When a Zn atom (bonded to 4 O; to 3 O without the defect; 3.22 Å from the defect) at an O vacancy (charge 0; the missing O was bonded to 2 In and 1 Ga; nearest metals Ga at 1.1 Å, In at 2.0 Å, In at 3.0 Å, Zn at 3.2 Å and In at 3.6 Å) in amorphous InGaZnO4 (cooled at 270 K/ps) is calculated with DFT-r2SCAN (remark: such values missed their lab check; a learned potential made the glass; includes a lasting rearrangement of the glass), the ⁶⁷Zn NQCC (C_Q) is 11.9 MHz and the asymmetry parameter of the nuclear quadrupole interaction is 0.12. When a Zn atom (bonded to 4 O at 1.88 to 2.07 Å) in amorphous oxide with a metal composition of In:Ga:Zn = 1:1:4 (defect-free, quenched sample 2) is calculated with LAK on r²SCAN geometries (remark: such values missed their lab check; a learned potential made the glass), the ⁶⁷Zn NQCC (C_Q) is 21.5 MHz. When a Zn atom (bonded to 4 O; 4.00 Å from the defect) at interstitial H (charge -1; as H on metal; nearest metals Zn at 1.7 Å, Zn at 1.7 Å, In at 2.6 Å, Zn at 2.8 Å and Zn at 3.0 Å) in a-InZnO (In:Zn = 1:3) is calculated with HSE06 on r²SCAN geometries (remark: such values missed their lab check; a learned potential made the glass; usually not the lowest form at this charge; includes a lasting rearrangement of the glass), the ⁶⁷Zn NQCC (C_Q) is 12.6 MHz. We ran DFT-r2SCAN on a Zn atom (bonded to 4 O at 1.88 to 1.99 Å) in amorphous oxide with a metal composition of In:Ga:Zn = 1:1:2 (defect-free, quenched sample 6) (remark: such values missed their lab check; a learned potential made the glass; the sign means little, as η is near 1) and found that its ⁶⁷Zn NQCC (C_Q) is -19.4 MHz and its asymmetry parameter of the nuclear quadrupole interaction is 0.94.